Computed values

DFT (PBEsol) predicts that Cr on Al's site in wurtzite AlN (P63mc) (neutral, 3 unpaired electrons) (remark: from a small supercell, whose images affect the defect strongly) has a nearest-neighbor Cr–N distance (2 N atoms) of 1.94 Å, a distance between Cr and its 3rd closest N neighbor of 1.95 Å and a distance between Cr and its 4th closest N neighbour of 1.95 Å.